Calculated properties

| Compound | System | Method | Remark | Minimum energy thermochemically required for the reaction at 0 K [eV] |
|---|---|---|---|---|
| the gas-phase dissociative electron attachment e⁻ + AlH2(SH) → AlH2⁻ + SH | - | r2SCAN-D4//ωB97X-D3(BJ) | not checked against measurements | 3.06 |
| dissociative electron capture by gaseous CH3CHF2 to give CH3CHF + F⁻ | parent molecule: 1,1-difluoroethane | r2SCAN-D4//ωB97X-D3(BJ) | not checked against measurements | 1.72 |
| dissociative electron capture by gaseous BOCl2 to give BCl2 + O⁻ | - | CCSD(T)//ωB97X-D3(BJ) | not checked against measurements | 4.34 |
| gas-phase dissociative electron attachment e⁻ + Rh(Me-amd)(CO)2 → Rh(Me-amd)(CO)⁻ + CO | Me-amd: N,N'-dimethylacetamidinato | PBE0-D3(BJ)//ωB97X-D3(BJ) | not checked against measurements | 1.19 |
| dissociative electron capture by gaseous MoHCl to give MoH + Cl⁻ | - | PBE0-D3(BJ)//ωB97X-D3(BJ) | not checked against measurements | 0.33 |
| gas-phase ion-pair formation e⁻ + GeMe3(SMe) → GeMe3⁺ + SMe⁻ + e⁻ | - | ωB97M-V//ωB97X-D3(BJ) | not checked against measurements | 7.81 |
| gas-phase dissociative electron attachment e⁻ + InEtCl2 → InEtCl + Cl⁻ | - | ωB97M-V//ωB97X-D3(BJ) | not checked against measurements | 0.35 |
| the gas-phase dissociative electron attachment e⁻ + BiCl → Bi⁻ + Cl | - | PBE0-D3(BJ)//ωB97X-D3(BJ) | not checked against measurements | 2.03 |
| gas-phase ion-pair formation e⁻ + ZrCl3(NHMe) → ZrCl2(NHMe)⁺ + Cl⁻ + e⁻ | - | B2GP-PLYP-D3(BJ)//ωB97X-D3(BJ) | not checked against measurements | 8.42 |
| gas-phase dissociative electron attachment e⁻ + Hf(CH2SiMe3)Cl3 → HfCl3⁻ + CH2SiMe3 | - | B2GP-PLYP-D3(BJ)//ωB97X-D3(BJ) | not checked against measurements | 2.29 |
| the gas-phase dissociative electron attachment e⁻ + RhOCl2 → RhOCl + Cl⁻ | - | ωB97M-V//ωB97X-D3(BJ) | not checked against measurements | -0.94 |
| gas-phase dissociative electron attachment e⁻ + ZrCl3(OMe) → ZrCl3 + OCH3⁻ | - | CCSD(T)//ωB97X-D3(BJ) | not checked against measurements | 3.58 |